Computed values

compound  system  functional  remark  min. Pd-Pd bond distance [angstrom]  maximum bond distance r_max(Pd–Pd) [angstrom]  substrate–adsorbate bond distance d(Pd–Cl) [angstrom]
bare Pd(111)  surface Pd atom (bonded to 9 Pd, and to Cl of the adsorbate; level with the adsorbate-free surface's top heavy atom; one of 6 alike) beside reacted Si2Cl6 (split into Cl3Si (on Pd), 2 × Cl (on Pd) and ClSi (on Pd)), coverage 0.95 per nm²  r²SCAN+rVV10  other products may be lower  2.68  2.87  2.45